Simulation summary

## Ti(OH)₂F-OTi(OH)₃ dissolved in water, reactant, before attack at the bond written as a dash
B3LYP-D4/C-PCM results
length of the Ti–O bond to the leaving group: 1.784 Å